{"formula": "MnIn2F6", "sg": "Pnma, #62", "xc": "r2SCAN+U", "volume [Å³ per atom]": 16.6}
{"formula": "Y10Ge3Bi3", "sg": "P-62m, #189", "xc": "r²SCAN", "shear modulus [GPa]": 42, "Young's modulus [GPa]": 105}
{"formula": "A15 Nb3Ga", "xc": "r2SCAN, from the Fermi surface", "mean plasma frequency [eV]": 4.58}
{"formula": "Y4ZrN5", "sg": "I4/m, #87", "xc": "r²SCAN", "least plasma energy over polarisations [eV]": 3.93, "ratio of the second-greatest to the greatest of the three principal plasma energies": 0.93, "share of sunlight that a flat surface absorbs [%]": 57, "transmittance of daylight through a film 10 nm thick [%]": 88, "plasmonic quality −ε1/ε2 at 633 nm": 0.00, "reflectance at 633 nm [%]": 7}